a lone copper adatom at a B step on Cu(111) whose edge has magnesium in every second site was studied in transition-state theory on RPBE with r²SCAN+rVV10's prefactor (remark: the same calculation in r2SCAN+rVV10 missed its lab check on barriers; the adatom is metastable, as it's lower once it enters or rearranges the surface; the added element's arrangement is assumed), where its periphery-diffusion hopping rate per path along the foot of the step at 25 °C equals 120000 s⁻¹, its periphery-diffusion hopping rate per path along the foot of the step at 100 °C equals 3.5e+06 s⁻¹, its periphery-diffusion hopping rate per path along the foot of the step at 250 °C equals 1.7e+08 s⁻¹ and its periphery-diffusion hopping rate per path along the foot of the step at 400 °C equals 1.4e+09 s⁻¹.